bare C54-TiSi2(001) versus amorphous HfO2 with 6.7 OH per nm², initial uptake of MoO2Cl2 after the inhibitor butanal (100 Pa; a full layer wherever it stays), precursor at 10 Pa
functional: transition-state theory on r2SCAN+rVV10 (no better than guessing on published processes)
remark: this method missed its lab check on sticking probabilities; first steps on ideal surfaces, not a film's selectivity; one patch of a glass that a learned potential made; the slab has a lower form; this approach missed its lab check on selectivity; uptake on HfO2 is rough
base-10 logarithm of the TiSi2(001)-to-HfO2 uptake rate ratio at 250 °C: 0.0